First-principles data

Calculations on TaHfBiO<sub>6</sub> [No. 163] with r²SCAN shifted to the HSE06 gap+SOC yield an optical absorption edge at 1 μm⁻¹ (direct transitions only) of 3.39 eV, a calculated energy difference ΔE (absorption onset minus band gap) of 0.40 eV, an optical absorption edge at 10 μm⁻¹ (direct transitions only) of 4.11 eV, a direct contribution to the absorption coefficient at 589 nm of 0.00 per μm and a theoretical maximum power conversion efficiency of a 0.5 μm thick solar cell from direct absorption of 1.5 %.